Simulation summary

| Formula | Case | Functional | Remark | new Cl-Si bond length in the product [Å] | new Si-Si bond length in the product [Å] |
|---|---|---|---|---|---|
| otherwise clean (2×1)-Si(001) with a lone C atom right below the active site | reaction SiH2Cl* → SiH2* + Cl* (decomposition of an adsorbed fragment; the group's Cl moves to a surface Si atom that is two bonds from its site, and its Si atom bonds to a surface Si atom that is two bonds from its site) at the two atoms of one dimer (Si-SiH2Cl and Si-Cl), 2.36 nm² supercell | r2SCAN+rVV10 | a state with two lone dangling bonds may have a lower, spin-polarized form; other bonds change too | 2.08 | 2.47 |